Calculated properties

| Crystal | Symmetry | System | Method | Defect formation enthalpy ΔHf [eV] |
|---|---|---|---|---|
| ScCo₂In | P4/mmm, No. 123 | neutral Sc-on-In antisite defect (ScIn), supercell size: 32 atoms, reference: pure elements | PET-OMat-S (machine-learned potential) | -0.5 |
| LiBaInCl6 | P312 | neutral O interstitial, 27-atom cell, from the pure elements | PBEsol | 0.6 |